LiBiCr4O8 (No. 44)
functional: PBE
computed energy gap: 1.28 eV